Simulation summary

At the RPBE//rev-vdW-DF2 level, Si2Cl6 adsorbed on Cl-precovered (7.4 nm⁻²) Si-terminated Mo3Si(110) (simulation cell of 1.35 nm² in the surface plane) (remark: the same calculation in rev-vdW-DF2 missed its lab check on clean surfaces; it binds differently on the clean surface) shows an adsorption energy difference from the bare surface (positive if weaker) of -0.60 eV.
According to r2SCAN+rVV10//rev-vdW-DF2, Ru(dmbd)(CO)3 adsorbed on Ru(10-15) precovered with 5.9 NH per nm² (1.69 nm² cell, dmbd: 2,3-dimethylbutadiene) (remark: the same calculation in rev-vdW-DF2 missed its lab check on clean surfaces; the layer rearranges into a higher form than its reference, and a lower one may exist; an adsorbed state may be short-lived; it may split as it lands; the search may have missed a lower arrangement of the layer) has an adsorption energy difference from the bare surface (positive if weaker) of 2.04 eV.
At the rev-vdW-DF2 level, CH2C(C)CH adsorbed on Al-terminated RuAl(100) precovered with 1.9 tmm per nm² (1.07 nm² cell, tmm: trimethylenemethane) (remark: this method missed its lab check on clean surfaces) shows an adsorption energy difference from the bare surface (positive if weaker) of -0.09 eV.
According to optB88-vdW//rev-vdW-DF2, Rh(EtCp)(CO)2 adsorbed on Rh(111) precovered with 10.2 H per nm² (simulation cell of 1.57 nm² in the surface plane) (remark: the same calculation in rev-vdW-DF2 missed its lab check on clean surfaces; it may split as it lands) has an adsorption energy difference from the bare surface (positive if weaker) of 0.27 eV.
At the r2SCAN+rVV10//rev-vdW-DF2 level, SiH3N(CH3)2 adsorbed on Br-precovered (6.5 nm⁻²) Si-terminated NbSi2(10-12) (simulation cell of 1.53 nm² in the surface plane) (remark: the same calculation in rev-vdW-DF2 missed its lab check on clean surfaces; the surface itself rearranges; an adsorbed state may be short-lived; it may split as it lands; it binds differently on the clean surface) shows an adsorption energy difference from the bare surface (positive if weaker) of 1.43 eV.
At the RPBE//rev-vdW-DF2 level, COOH adsorbed at Ir(111) with 2.5 nm⁻² of pre-adsorbed Me-amd (1.61 nm² cell, Me-amd: N,N'-dimethylacetamidinate) (remark: the same calculation in rev-vdW-DF2 missed its lab check on clean surfaces; the clean surface's cell may differ in width) shows an adsorption energy difference from the bare surface (positive if weaker) of 0.31 eV.
At the rev-vdW-DF2 level, the Al(CH3)3 adsorbate on the CoAl(110) slab with mixed Al–Co termination and a pre-existing adlayer of 6.6 CH3 units per nm² (simulation cell of 0.91 nm² in the surface plane) (remark: this method missed its lab check on clean surfaces; an adsorbed state may be short-lived; it may split as it lands; it binds differently on the clean surface) shows an adsorption energy difference from the bare surface (positive if weaker) of 0.79 eV.
At the rev-vdW-DF2 level, SiH3CH3 on Ni/Si-terminated NiSi(111) with preadsorbed Cp (1.9 nm⁻²) (simulation cell of 1.54 nm² in the surface plane) (remark: this method missed its lab check on clean surfaces; an adsorbed state may be short-lived; the clean surface's cell may differ in width) shows an adsorption energy difference from the bare surface (positive if weaker) of 0.01 eV.
At the rev-vdW-DF2 level, Mo(N(CH3)2)4 adsorbed on Mo(321) precovered with 3.0 N(CH3)2 per nm² (simulation cell of 1.67 nm² in the surface plane) (remark: this method missed its lab check on clean surfaces; an adsorbed state may be short-lived) shows an adsorption energy difference from the bare surface (positive if weaker) of 2.30 eV.
According to rev-vdW-DF2, SiH2I2 adsorbed on silicon-terminated RhSi(011) with the MnP structure (lattice axes b < a < c) and a precoverage of 15.2 F per nm² (simulation cell of 1.58 nm² in the surface plane) (remark: this method missed its lab check on clean surfaces; the surface itself rearranges; the layer rearranges into a lower form than its reference; an adsorbed state may be short-lived; it may split as it lands; the layer has a lower arrangement that the search missed; may include a further rebuilding of the surface; the layer is metastable; it binds differently on the clean surface) has an adsorption energy difference from the bare surface (positive if weaker) of 0.37 eV.
At the rev-vdW-DF2 level, Si3H8 adsorbed on the CH3CH(CH3)O-precovered, Si-terminated C54-TiSi2(111) surface (4.4 CH3CH(CH3)O/nm²) (simulation cell of 1.36 nm² in the surface plane) (remark: this method missed its lab check on clean surfaces; the surface itself rearranges; the layer rearranges into a lower form than its reference; an adsorbed state may be short-lived; it may split as it lands; the search may have missed a lower arrangement of the layer; it binds differently on the clean surface) shows an adsorption energy difference from the bare surface (positive if weaker) of 0.47 eV.
At the r2SCAN+rVV10//rev-vdW-DF2 level, Cu(dmap)2 adsorbed on Al-terminated θ-CuAl2(001) precovered with 5.5 C2H5 per nm² (1.83 nm² cell, dmap: 1-dimethylamino-2-propoxide) (remark: the same calculation in rev-vdW-DF2 missed its lab check on clean surfaces; the surface itself rearranges; the layer rearranges into a higher form than its reference, and a lower one may exist; an adsorbed state may be short-lived; it may split as it lands; a bond is so stretched that an adsorbate may be little more than its pieces; the clean surface was searched harder than the layer) shows an adsorption energy difference from the bare surface (positive if weaker) of 3.64 eV.
At the RPBE//rev-vdW-DF2 level, NiCp(NO) adsorbed on Si-terminated NiSi2(111) precovered with 15.6 Ni per nm² (simulation cell of 1.15 nm² in the surface plane) (remark: the same calculation in rev-vdW-DF2 missed its lab check on clean surfaces; it binds differently on the clean surface) shows an adsorption energy difference from the bare surface (positive if weaker) of -0.66 eV.
At the r2SCAN+rVV10//rev-vdW-DF2 level, SiH2I2 adsorbed on Si-terminated tetragonal MoSi2(112) precovered with 2.4 (CH3)3CN per nm² (1.65 nm² cell) (remark: the same calculation in rev-vdW-DF2 missed its lab check on clean surfaces; the clean surface's cell may differ in width) shows an adsorption energy difference from the bare surface (positive if weaker) of 0.22 eV.
According to rev-vdW-DF2, Ni(CH2CHCH2)2 adsorbed on Al/Ni-terminated NiAl(110) precovered with 5.3 C2H5 per nm² (0.94 nm² cell) (remark: this method missed its lab check on clean surfaces; the layer has a lower arrangement that the search missed; it binds differently on the clean surface) has an adsorption energy difference from the bare surface (positive if weaker) of 0.50 eV.
At the optB88-vdW//rev-vdW-DF2 level, SiHI2 adsorbed on Br-precovered (7.9 nm⁻²) Si-terminated TaSi2(10-12) (simulation cell of 1.53 nm² in the surface plane) (remark: the same calculation in rev-vdW-DF2 missed its lab check on clean surfaces; the surface itself rearranges; an adsorbed state may be short-lived; the layer has a lower arrangement that the search missed; may include a further rebuilding of the surface) shows an adsorption energy difference from the bare surface (positive if weaker) of 1.48 eV.
According to optB88-vdW//rev-vdW-DF2, the Al(CH3)3 adsorbate on the Al3Sc(111) slab with mixed Al–Sc termination and a pre-existing adlayer of 4.3 N(CH3)2 units per nm² (simulation cell of 1.16 nm² in the surface plane) (remark: the same calculation in rev-vdW-DF2 missed its lab check on clean surfaces; the surface itself rearranges; it binds differently on the clean surface) has an adsorption energy difference from the bare surface (positive if weaker) of 0.05 eV.
According to optB88-vdW//rev-vdW-DF2, Co(acac)3 adsorbed on Co/Si-terminated CoSi(100) precovered with 1.3 acac per nm² (1.56 nm² cell, acac: acetylacetonate) (remark: the same calculation in rev-vdW-DF2 missed its lab check on clean surfaces; it binds differently on the clean surface) has an adsorption energy difference from the bare surface (positive if weaker) of 1.11 eV.
At the optB88-vdW//rev-vdW-DF2 level, TiI4 on Al-terminated Al3Ti(110) with 3.6 preadsorbed CH3CH(CH2)CH3 per nm² (simulation cell of 1.4 nm² in the surface plane) (remark: the same calculation in rev-vdW-DF2 missed its lab check on clean surfaces; it may split as it lands; it binds differently on the clean surface) shows an adsorption energy difference from the bare surface (positive if weaker) of 1.35 eV.
According to optB88-vdW//rev-vdW-DF2, atomic Cl adsorbed on Si-terminated CoSi2(111) precovered with 2.7 Me-amd per nm² (1.49 nm² cell, Me-amd: N,N'-dimethylacetamidinate) (remark: the same calculation in rev-vdW-DF2 missed its lab check on clean surfaces; the layer rearranges into a lower form than its reference; the layer has a lower arrangement that the search missed; the clean surface's cell may differ in width) has an adsorption energy difference from the bare surface (positive if weaker) of -0.61 eV.